Task: estimate the r2SCAN result for monoclinic Ag2PO4 [#11].
Answer: average QTAIM charge of Ag 0.89 e, average QTAIM charge of P 3.84 e and average QTAIM charge of O -1.40 e

Q: What does r2SCAN give for hexagonal SnGaRh3Ca [#187]?
A: The EFG Vzz (Ca) is 0.87 ×10²¹ V/m², the ηQ(Ca) is 0.00, the magnitude of the Ca quadrupole coupling constant is 0.856 MHz, the Ca NQR frequency ν_NQR (highest line) is 0.183 MHz, the EFG Vzz (Rh) is 6.87 ×10²¹ V/m² and the ηQ(Rh) is 0.37.